Formula & Symmetry & Case & Functional & Remark & Result \\
\hline
C15 CaNi2 & Fd-3m, No. 227 & - & MACE-MPA-0 (machine-learned potential) & - & isotropic aggregate V_P 4.897 km/s; transverse acoustic velocity v_T in polycrystalline form 2.707 km/s; Θ_D (elastic) 360.4 K \\
Y6Te2S & C2/m, No. 12 & in the In6Te2S lattice & r2SCAN meta-GGA & - & DOS within ~0.2 eV of E_F 0.877 states/eV per atom \\
In5GaAlN7 & R3m, No. 160 & - & MS0 & doubtful & orientationally averaged effective hole mass (harmonic average) 0.659 m_e \\
HfZr3Pb2As2 & P3m1, No. 156 & - & HSE06 hybrid DFT & without LO-TO splitting & top zone-centre optical mode 269 1/cm \\